Calculated properties

1. bare (111)-oriented iridium surface, surface Ir atom (bonded to 9 Ir, and to C of the adsorbate; 0.1 Å above the adsorbate-free surface's top heavy atom) beside intact adsorbed pyridine, surface coverage 0.98 nm⁻²: r2SCAN ΔSCF on r2SCAN+rVV10 geometries (remark: its lab check passed, but had no case like this) Fermi-referenced Ir 4f7/2 XPS binding energy calibrated to a single measured peak 60.41 eV, ΔEB(Ir 4f7/2) relative to the substrate line -0.40 eV, ΔBE_initial(Ir 4f7/2) vs. substrate peak -0.49 eV, Ir 4f7/2 final-state shift vs. the substrate line 0.09 eV